With r²SCAN+rVV10, we obtain for Ba2H2AtCl (space group P4mm) (remark: doubtful: the cell and its end members may not have kept one structure) a mixing enthalpy with respect to P4/nmm BaHAt and P4/nmm BaHCl of 33.36 meV per atom.